DFT results

GaScSe2O6F2 [No. 6] by r²SCAN => average nearest-neighbor distance at the 7-coordinate Ga site 2.080 Å